Task: estimate the r2SCAN result for N vacancy close to the GaN(0001)/Al2SiO5 interface (in the GaN, 1.5 Å away from interface 1 with Al2SiO5, gallium face (0001)) (remark: one site in one model; a metastable level in HSE06; the defect moves or rebonds away from this site; includes a wider rearrangement of the stack; the same calculation in HSE06 missed its lab check).
Answer: (+3/+2) charge transition level above the VBM of GaN 2.05 eV and (+2/+1) charge transition level above the VBM of GaN 1.55 eV

Task: estimate the TASK result for O on N's site with added H near the interface of Si3N4 on the polar faces of GaN (in the GaN, 3.9 Å away from interface 1 with Si3N4, gallium face (0001)) (remark: one site in one model; the same calculation in HSE06 missed its lab check).
Answer: (+2/0) charge transition level above the VBM of GaN 1.69 eV

Task: estimate the HISS result for the C_Ga substitutional defect near the Al2O3/GaN(0001) interface (in the GaN, 3.3 Å away from interface 1 with Al2O3, gallium face (0001)) (remark: one site in one model; one charge is only metastable; includes a wider rearrangement of the stack; involves a charge at which the stack's own anions bond to each other; an unsure charge correction; the same calculation in HSE06 missed its lab check).
Answer: (+5/+4) charge transition level above the VBM of GaN -0.03 eV

Task: estimate the HISS result for a near-interface V_Ga at HfO2/GaN(0001) (3.5 Å into the GaN from interface 1 (Ga-face (0001) GaN against HfO2), site bonded to 4 N) (remark: one site in one model; a metastable level in HSE06; the same calculation in HSE06 missed its lab check).
Answer: (-1/-2) charge transition level above the VBM of GaN 2.01 eV

Q: What does HISS give for an Al vacancy in the interfacial region of pseudomorphic Al0.25Ga0.75N on GaN(0001) (3.5 Å into Al0.25Ga0.75N from interface 2, N-face GaN (000-1) / Al0.25Ga0.75N, 4-fold N coordination) (remark: one site in one model; a metastable level in HSE06; the defect moves or rebonds away from this site; a broken-symmetry spin state; the same calculation in HSE06 missed its lab check)?
A: The (+2/+1) charge transition level above the VBM of GaN is 0.33 eV.

Task: estimate the HISS result for a V_O–F complex near the SiO2/polar GaN interface (GaN(000-1)/a-SiO2, N face, interface 2, distance 1.4 Å into a-SiO2) (remark: one site in one model; a metastable level in HSE06; its depth differs with its charge; the same calculation in HSE06 missed its lab check).
Answer: (0/-1) charge transition level above the VBM of GaN 3.31 eV

Q: What does HSE06 give for a Ga vacancy near the interface of pseudomorphic Al0.5Ga0.5N on GaN(0001) (3.5 Å into the Al0.5Ga0.5N from interface 2, the N face, (000-1), of GaN against Al0.5Ga0.5N, at a site bonded to 4 N) (remark: one site in one model; a metastable level; a broken-symmetry spin state; this method missed its lab check)?
A: The (+1/0) charge transition level above the VBM of GaN is 0.52 eV, the trap depth below the GaN conduction band edge, +1/0 transition is 2.69 eV, the (+1/0) charge transition level above the VBM of Al0.5Ga0.5N is 0.94 eV and the trap depth below the Al0.5Ga0.5N conduction band edge, +1/0 transition is 3.21 eV.